First-principles data

* Sr-Rh-Zn-Ga compound Sr₂RhZn₄Ga₃ (P4̄m2, #115): r2SCAN nearest-neighbour Rh–Zn distance 2.54 angstrom, nearest-neighbour Zn–Ga distance 2.54 angstrom, nearest-neighbour Sr–Zn distance 3.29 angstrom